DFT results

We ran EV93 on Fe1 La1 O6 Sn1 Sr1 in Pc (remark: not the ground state) and found that its computed widest gap near the Fermi level is 0.764 eV and its computed gap between filled and empty levels is 0.764 eV.

We ran TM on an Al atom occupying a Pb lattice site in orthorhombic CsPbCl3 in Pnma (25% Al) and found that its computed widest gap near the Fermi level is 1.854 eV and its computed gap between filled and empty levels is 0.000 eV.

We ran r2SCAN0 on a Se atom occupying a Te lattice site (site 3 of 5) in Ge7 S2 Te5 in Cm (1 in 15) and found that its computed widest gap near the Fermi level is 1.159 eV and its computed gap between filled and empty levels is 1.159 eV.

We ran hybrid DFT (HSE06) on As substituting for P (site 1 of 8) in Ga3Al3B2P8 in R3m (1 in 24) and found that its computed widest gap near the Fermi level is 1.556 eV and its computed gap between filled and empty levels is 1.556 eV.